{"compound": "TiV2Te6", "space_group": "No. 2", "method": "r2SCAN+rVV10", "number of 3d electrons per titanium atom in filled states": 2.8, "occupied Ti 3d band center relative to the Fermi level [eV]": -2.24, "number of 3d electrons per vanadium atom in filled states": 3.9, "occupied V 3d band center relative to the Fermi level [eV]": -1.77, "number of 5s electrons per tellurium atom in filled states": 1.9, "occupied Te 5s band center relative to the Fermi level [eV]": -11.08}
{"compound": "Hf2Co2Ni5", "space_group": "No. 12", "method": "r2SCAN", "avg. Bader vol. (Hf) [Å^3]": 12.8, "avg. Bader vol. (Co) [Å^3]": 11.9, "avg. Bader vol. (Ni) [Å^3]": 12.7}
{"compound": "Mg2PtCu", "space_group": "No. 225", "method": "r2SCAN", "absorption cross section per particle volume (C_abs/V) for a small sphere immersed in water, 400 to 700 nm [μm²/μm³]": 21, "absorption cross section per particle volume (C_abs/V) for a small sphere immersed in water, 700 to 1350 nm [μm²/μm³]": 1.9}
{"compound": "NiZn13", "space_group": "C2/m", "method": "r2SCAN", "volume per atom [Å3/atom]": 13.8}
{"compound": "V6GeP", "space_group": "No. 200", "method": "r2SCAN", "bulk modulus [GPa]": 210}
{"compound": "KThF5", "space_group": "No. 15", "method": "r2SCAN", "calculated minimum direct band gap with spin-orbit coupling [eV]": 7.27}
{"compound": "Sr2WMoO6", "space_group": "No. 14", "method": "r2SCAN", "average spin moment per W atom including induced moments [Bohr magnetons]": 0.76, "average spin moment per Mo atom including induced moments [Bohr magnetons]": 2.39}
{"compound": "NbIrZn2", "space_group": "No. 59", "method": "r2SCAN", "N(EF) [per eV per atom]": 0.25}